First-principles data

Task: estimate the the study of adsorption in HSE06+D4 (starting from r²SCAN's structures) result for the (021) surface of NiPt3O6 in Cmmm.
Answer: energy of adsorption of H2O from the D4-corrected HSE06 hybrid functional -1.31 eV

Task: estimate the DFT-r2SCAN result for Sc4PtGe3 in Pmm2.
Answer: volumetric mass density 6.42 g/cm3, energy above the convex hull of competing phases 37 meV atom⁻¹, cohesive energy E_c 5.16 eV/atom and D(E_F) 0.59 per eV per atom

Task: estimate the DFT-r2SCAN result for Ca2Pd4Al3 intermetallic in Cmce, no. 64.
Answer: computed E_g 0.00 eV

Task: estimate the a search for hops corrected in HSE06 (with a learned potential, which alone relaxed some or all structures) result for barium magnesium fluoride (BaMg2F6) in P4/mmm, no. 123.
Answer: HSE06 hybrid-functional diffusion barrier of fluorine vacancies along the easiest route 0.20 eV